compound & space group & case & theory & remark & V$_{avg}$ (RPA, vs. Li, lower cutoff 1.5 V) [V] \\
\hline
MgMnF$_{6}$ & R-3 & reaction: cathode_Li & the RPA on a reaction (on r2SCAN's orbitals) & - & 3.34 \\
Al$_{3}$Sn$_{2}$F$_{17}$ & P-1 & - & the RPA on a reaction (on r2SCAN's orbitals, with some energies from r2SCAN) & from its rivals and with the correction of another form of a product & 3.27 \\
Sn4O(PO4)2 & I-42m & reaction: cathode_Li & the RPA on a reaction (on r2SCAN's orbitals, with some energies from r2SCAN+rVV10) & from its rivals & 2.60 \\
Ba$_{2}$SnF$_{8}$ & C2/m & - & the RPA on a reaction (on r2SCAN's orbitals, with some energies from r2SCAN) & from its rivals & 2.86 \\
PbF$_{4}$ & I4/mmm & reaction: cathode_Li & the RPA on a reaction (on r2SCAN's orbitals, with some energies from r2SCAN) & from its rivals & 3.96 \\
Fe$_{2}$MoO$_{4}$ & C2/m & - & the RPA on a reaction (on r2SCAN's orbitals) & - & 2.08 \\
Ca2FeO4 & Cmce & - & the RPA on a reaction (on r2SCAN's orbitals, with some energies from r2SCAN) & with the correction of another form of a product & 2.27 \\